Calculated properties

We ran r2SCAN on Sm4Ge3S12 (R3c) (at 300 K) and found that its median mean free path of heat carriers is 3.9 nm, its median phonon group velocity (heat-carrying modes) is 1.6 km/s and its median phonon lifetime (heat-carrying modes) is 2.5 ps. When dirubidium hexafluoromanganate (P6_3mc) (at 300 K) is calculated with r²SCAN+U, the median mean free path of heat carriers is 5.6 nm, the median phonon group velocity (heat-carrying modes) is 1.7 km/s and the median phonon lifetime (heat-carrying modes) is 3.1 ps. When V4Co5As5 (I-4) (at 300 K) is calculated with r2SCAN, the median mean free path of heat carriers is 89 nm, the median phonon group velocity (heat-carrying modes) is 3.4 km/s and the median phonon lifetime (heat-carrying modes) is 22 ps. We ran r2SCAN on wurtz-stannite Cu2CdSiS4 (at 300 K) and found that its median mean free path of heat carriers is 150 nm, its median phonon group velocity (heat-carrying modes) is 2.3 km/s and its median phonon lifetime (heat-carrying modes) is 44 ps. When Nb2NiRuSn2 (I-42d) (at 600 K) is calculated with r2SCAN, the median mean free path of heat carriers is 31 nm, the median phonon group velocity (heat-carrying modes) is 2.8 km/s and the median phonon lifetime (heat-carrying modes) is 9.5 ps. We ran r2SCAN on Sr3Ga3N5 (P-1) (at 600 K) and found that its median mean free path of heat carriers is 33 nm, its median phonon group velocity (heat-carrying modes) is 2.9 km/s and its median phonon lifetime (heat-carrying modes) is 9.1 ps. When trilithium heptaphosphide (P2_12_12_1) (at 300 K) is calculated with r2SCAN, the median mean free path of heat carriers is 16 nm, the median phonon group velocity (heat-carrying modes) is 2.2 km/s and the median phonon lifetime (heat-carrying modes) is 6.7 ps. When GdNbO4 (C2/c) (at 600 K) is calculated with r2SCAN, the median mean free path of heat carriers is 7.1 nm, the median phonon group velocity (heat-carrying modes) is 2.8 km/s and the median phonon lifetime (heat-carrying modes) is 2.2 ps. When MnSeS (R3m) (at 300 K) is calculated with r²SCAN+rVV10, the median mean free path of heat carriers is 77 nm, the median phonon group velocity (heat-carrying modes) is 2.8 km/s and the median phonon lifetime (heat-carrying modes) is 21 ps. When Cd2OS (Cm) (at 300 K) is calculated with r2SCAN, the median mean free path of heat carriers is 21 nm, the median phonon group velocity (heat-carrying modes) is 1.7 km/s and the median phonon lifetime (heat-carrying modes) is 14 ps. We ran r2SCAN on ZnCr5S8 (I-4m2) (at 300 K) and found that its median mean free path of heat carriers is 110 nm, its median phonon group velocity (heat-carrying modes) is 3.2 km/s and its median phonon lifetime (heat-carrying modes) is 30 ps. We ran r2SCAN on ZnBeSi2N4 (I-4) (at 300 K) and found that its median mean free path of heat carriers is 230 nm, its median phonon group velocity (heat-carrying modes) is 5.0 km/s and its median phonon lifetime (heat-carrying modes) is 40 ps. When Sc2VMoO6 (R3) (at 600 K) is calculated with r²SCAN+U, the median mean free path of heat carriers is 24 nm, the median phonon group velocity (heat-carrying modes) is 3.8 km/s and the median phonon lifetime (heat-carrying modes) is 5.1 ps. When BaAs2O6 (P-31m) (at 300 K) is calculated with r2SCAN, the median mean free path of heat carriers is 21 nm, the median phonon group velocity (heat-carrying modes) is 3.2 km/s and the median phonon lifetime (heat-carrying modes) is 8.9 ps. We ran r²SCAN+U on Zn3MnFe8O16 (P-4m2) (at 600 K) and found that its median mean free path of heat carriers is 71 nm, its median phonon group velocity (heat-carrying modes) is 3.6 km/s and its median phonon lifetime (heat-carrying modes) is 14 ps. We ran r2SCAN on inverse spinel magnesium gallium oxide (Imma) (at 600 K) and found that its median mean free path of heat carriers is 78 nm, its median phonon group velocity (heat-carrying modes) is 4.4 km/s and its median phonon lifetime (heat-carrying modes) is 15 ps. We ran r²SCAN+rVV10 on Ba3Ag2S4 (C2/m) (at 300 K) and found that its median mean free path of heat carriers is 12 nm, its median phonon group velocity (heat-carrying modes) is 1.8 km/s and its median phonon lifetime (heat-carrying modes) is 6.4 ps. We ran r²SCAN+U on SrCaFe(PO4)2 (P-1) (at 600 K) and found that its median mean free path of heat carriers is 7.7 nm, its median phonon group velocity (heat-carrying modes) is 2.8 km/s and its median phonon lifetime (heat-carrying modes) is 2.6 ps. When SrZrSi3O9 (P-6c2) (at 600 K) is calculated with r2SCAN, the median mean free path of heat carriers is 9.2 nm, the median phonon group velocity (heat-carrying modes) is 3.1 km/s and the median phonon lifetime (heat-carrying modes) is 2.5 ps. We ran r²SCAN+U on Ca5Cr3O12Cl (P6_3) (at 300 K) and found that its median mean free path of heat carriers is 7.3 nm, its median phonon group velocity (heat-carrying modes) is 2.6 km/s and its median phonon lifetime (heat-carrying modes) is 2.9 ps. When BaGeSiS4 (P2_1/m) (at 600 K) is calculated with r²SCAN+rVV10, the median mean free path of heat carriers is 15 nm, the median phonon group velocity (heat-carrying modes) is 2.2 km/s and the median phonon lifetime (heat-carrying modes) is 5.6 ps. When 1:2 ordered perovskite barium nickel niobate (at 300 K) is calculated with r²SCAN+U, the median mean free path of heat carriers is 33 nm, the median phonon group velocity (heat-carrying modes) is 2.9 km/s and the median phonon lifetime (heat-carrying modes) is 11 ps. When iron diselenide (Pa-3) (at 600 K) is calculated with r2SCAN, the median mean free path of heat carriers is 16 nm, the median phonon group velocity (heat-carrying modes) is 3.0 km/s and the median phonon lifetime (heat-carrying modes) is 5.9 ps. When orthorhombic SiP2 (Pbam) (at 300 K) is calculated with r²SCAN+rVV10, the median mean free path of heat carriers is 120 nm, the median phonon group velocity (heat-carrying modes) is 3.3 km/s and the median phonon lifetime (heat-carrying modes) is 30 ps.